## TiNbWAl (space group P4mm, No. 99)
HISS+SOC results
density of states N(E) averaged over approximately EF ± 0.2 eV: 0.287 states/eV per atom
mean Fermi speed: 3.990 10⁵ m/s
arithmetic mean of the Voigt and Reuss shear moduli: 85.44 GPa
Hill-averaged Young's modulus: 222.0 GPa
second-order elastic constant C11: 301.5 GPa
second-order elastic constant C12: 144.3 GPa

## HfTaGaC (space group P-3m1, No. 164)
OFR2 results
density of states N(E) averaged over approximately EF ± 0.2 eV: 0.290 states/eV per atom